DFT results

[transition-state theory on rev-vdW-DF2//r²SCAN+rVV10 (no better than guessing on published processes)] clean Mo(110) vs. a-Si3N4 bearing 4.3 NH2/nm² and 4.3 NH/nm², initial uptake of MoCl5 after the inhibitor hexafluoroacetylacetone (enol) (100 Pa; a full layer wherever it stays), precursor pressure of 10 Pa (remark: this method missed its lab check on sticking probabilities; first steps on ideal surfaces, not a film's selectivity; one patch of a glass that a learned potential made; the slab has a lower form; this approach missed its lab check on selectivity; uptake on Mo(110) is rough; uptake on Si3N4 is rough): log10 of the ratio of the uptake rate on Mo(110) to that on Si3N4 at 250 °C = 1.4